Calculations on neutral V_W (site 2 of 2) in Mo1 Te8 Ti1 W2 [P3m1, No. 156] (supercell size: 36 atoms) with DFT-r2SCAN yield a density of electronic states g(E) within roughly 0.4 eV on either side of the Fermi level of 0.480 states/eV per atom.
With r2SCAN+rVV10, we obtain for Cd_Cu (site 2 of 3) in Al7 Cu3 Ni4 [Amm2, No. 38] (doped with 16.7% cadmium) a density of electronic states g(E) within roughly 0.4 eV on either side of the Fermi level of 0.271 states/eV per atom.
Calculations on Cr1 Cu1 Ga2 Rh4 [P4/mmm, No. 123] with vdW-DF-cx yield a density of electronic states g(E) within roughly 0.4 eV on either side of the Fermi level of 0.674 states/eV per atom and a largest atomic spin magnetic moment of 2.287 Bohr magnetons.
With DFT-PBEsol, we obtain for full-Heusler Co2FeGe a density of electronic states g(E) within roughly 0.4 eV on either side of the Fermi level of 1.193 states/eV per atom, a DOS spin polarization near EF of -66.96 %, a largest atomic spin magnetic moment of 2.740 Bohr magnetons, a magnetocrystalline anisotropy K per atom (K > 0 for an easy axis) of 0.000 meV per atom, a magnetocrystalline anisotropy constant K (K > 0 for an easy axis) of 0.000 MJ/m³ and a μ_orb of the most magnetic element of 0.071 Bohr magnetons.